With RPBE, we obtain for Ti diffusion along the Ir(111)/O-terminated α-quartz SiO₂(0001) coincidence interface (matched at 13:4 surface cells, rotated by 13.9°, SiO2 strained by -0.4% and -0.4%) (remark: the same calculation in r2SCAN missed its lab check; an idealized interface) an activation energy for diffusion along [1̄01] (including any defect formation energy) of 1.87 eV, an activation energy for diffusion along [12̄1] (including any defect formation energy) of 1.87 eV, an activation energy in the easiest direction minus the bulk value of -2.29 eV and a minimum Q_gb plus segregation energy, relative to lattice diffusion of -4.65 eV.

Calculations on the reaction Zn-O-H* + ZrCl4 → Zn-O-ZrCl3* + HCl (next cycle's ligand exchange; following O-H* + ZnMe2 → O-ZnMe* + CH4 and then O-ZnMe* + H2O → O-Zn(OH)* + CH4; the grafted Zn is bonded to one O and one OH of the surface) on α-cristobalite SiO₂(101) surface with 4.9 single silanol groups/nm² (1.63 nm² cell) with transition-state theory on RPBE//r2SCAN+rVV10 (remark: r2SCAN+rVV10 missed its lab check on barriers) yield a log10 surface reaction rate constant (s⁻¹, from the adsorbed state, 100 °C) of 4.0, a log10 surface reaction rate constant (s⁻¹, from the adsorbed state, 200 °C) of 6.0, a log10 surface reaction rate constant (s⁻¹, from the adsorbed state, 300 °C) of 7.2 and a log10 surface reaction rate constant (s⁻¹, from the adsorbed state, 400 °C) of 8.2.